First-principles data

1. Ca2RhAl3(10-10) surface (space group P6_3/mmc), 14.4 Å thick: PBEsol near-Fermi-level density of states (DOS, window half-width ≈ 0.2 eV) 0.581 states/eV per atom
2. WPt5(010) surface (space group Cmmm), 17.6 Å thick: optB88-vdW near-Fermi-level density of states (DOS, window half-width ≈ 0.2 eV) 1.061 states/eV per atom
3. CrCo5, (100)-oriented film, around 7 Å thick, {110} surface in the parent cubic setting, substitutional Rh on the outermost Co sites: PBEsol (remark: doubtful) near-Fermi-level density of states (DOS, window half-width ≈ 0.2 eV) 1.394 states/eV per atom, near-E_F spin polarization -29.79 %, maximum local spin moment 1.430 Bohr magnetons
4. pyrite-type RhO2(110) surface, 10.2 Å thick: PBEsol near-Fermi-level density of states (DOS, window half-width ≈ 0.2 eV) 0.722 states/eV per atom
5. MgCu5, (110)-oriented film, around 10 Å thick, {311} surface in the parent cubic setting, substitutional Pd on the outermost Cu sites: HSE06 (remark: doubtful) near-Fermi-level density of states (DOS, window half-width ≈ 0.2 eV) 0.263 states/eV per atom
6. CrRh3 (space group Pm-3m): LDA near-Fermi-level density of states (DOS, window half-width ≈ 0.2 eV) 0.927 states/eV per atom, ⟨v_F⟩ 4.790 10⁵ m/s, near-E_F spin polarization 40.01 %, maximum local spin moment 1.416 Bohr magnetons
7. Ag2ZnIn(100) surface (space group I4/mmm), 4.1 Å thick: GAM (remark: doubtful) near-Fermi-level density of states (DOS, window half-width ≈ 0.2 eV) 0.449 states/eV per atom
8. MnPd4Al5 (space group P4/mmm): LDA near-Fermi-level density of states (DOS, window half-width ≈ 0.2 eV) 0.457 states/eV per atom, near-E_F spin polarization -31.00 %, maximum local spin moment 1.205 Bohr magnetons
9. RuO2(100) surface (space group P4_2/mnm), 11.2 Å thick: r2SCAN near-Fermi-level density of states (DOS, window half-width ≈ 0.2 eV) 0.549 states/eV per atom
10. Ba4Ag2N (space group P21/m), (010) surface, 7.7 Å film: PBEsol (remark: doubtful: the cells may differ in a second way, such as a distortion that only some of them made, so their differences needn't come from the stated change) near-Fermi-level density of states (DOS, window half-width ≈ 0.2 eV) 0.738 states/eV per atom
11. NiCu5Al6 (space group Cmmm), (010) surface, 6.2 Å film: r2SCAN+rVV10 near-Fermi-level density of states (DOS, window half-width ≈ 0.2 eV) 0.282 states/eV per atom
12. tetragonal CeC2(110) surface (space group I4/mmm), 10.5 Å thick: PBEsol (remark: doubtful: the average over energy may be far from the value at the Fermi level itself, and can even change the other way) near-Fermi-level density of states (DOS, window half-width ≈ 0.2 eV) 1.764 states/eV per atom